Computed values

When C$_4$H$_4$ClN$_3$ (space group No. 14) is calculated with r²SCAN+rVV10, the nearest neighbours (H–N) is 1.02 Å, the nearest neighbours (C–H) is 1.08 Å, the nearest neighbours (C–N) is 1.31 Å and the nearest neighbours (C–Cl) is 1.73 Å.
When AgMnI$_4$ (space group No. 82) is calculated with r²SCAN+U+rVV10, the nearest neighbours (Mn–I) is 2.68 Å and the nearest neighbours (Ag–I) is 2.78 Å.
We ran r²SCAN on La2Rh2Ir3B4 (space group Fmmm) and found that its nearest neighbours (Ir–B) is 2.13 Å, its nearest neighbours (Rh–B) is 2.22 Å and its nearest neighbours (La–B) is 3.04 Å.
We ran r²SCAN+U+rVV10 on RbAgFeCl5 (space group C2/c) and found that its nearest neighbours (Fe–Cl) is 2.21 Å, its nearest neighbours (Ag–Cl) is 2.42 Å and its nearest neighbours (Rb–Cl) is 3.21 Å.
When Pd$_8$AuSn$_6$ (space group No. 148) is calculated with r²SCAN, the nearest neighbours (Pd–Sn) is 2.65 Å, the nearest neighbours (Pd–Au) is 2.75 Å and the nearest neighbours (Pd–Pd) is 2.84 Å.
We ran r²SCAN on Sr$_2$ScRhO$_6$ (space group No. 225) and found that its nearest neighbours (Rh–O) is 1.93 Å, its nearest neighbours (Sc–O) is 2.05 Å and its nearest neighbours (Sr–O) is 2.82 Å.
When FrAuBr$_2$Cl (space group No. 139) is calculated with r²SCAN+rVV10, the nearest neighbours (Au–Cl) is 2.32 Å, the nearest neighbours (Au–Br) is 2.49 Å and the nearest neighbours (Fr–Cl) is 3.87 Å.
We ran r²SCAN+rVV10 on C$_{16}$H$_{12}$I$_2$N$_4$ (space group No. 14) and found that its nearest neighbours (C–H) is 1.08 Å, its nearest neighbours (N–N) is 1.26 Å, its nearest neighbours (C–N) is 1.33 Å, its nearest neighbours (C–C) is 1.38 Å and its nearest neighbours (C–I) is 2.11 Å.
We ran r²SCAN on Y$_4$GeP$_3$ (space group No. 221) and found that its nearest neighbours (Y–Ge) is 2.86 Å and its nearest neighbours (Y–P) is 2.86 Å.
When K2CaI2Cl2 (space group I4/mmm) is calculated with r²SCAN+rVV10, the nearest neighbours (Ca–Cl) is 2.64 Å, the nearest neighbours (Ca–I) is 3.09 Å and the nearest neighbours (K–I) is 3.50 Å.
When HgZrI4 (space group C2/c) is calculated with r²SCAN+rVV10, the nearest neighbours (Zr–I) is 2.72 Å and the nearest neighbours (Hg–I) is 3.73 Å.
We ran r²SCAN on Ba$_6$PtZn (space group No. 163) and found that its nearest neighbours (Ba–Pt) is 3.15 Å and its nearest neighbours (Ba–Zn) is 3.39 Å.